Calculated properties

With PET-OMAD-S (machine-learned potential), we obtain for CuAuSrSi<sub>2</sub> (space group #119) (+1.6% uniaxial strain along [001]) a volume of 18.2 Å³ per atom.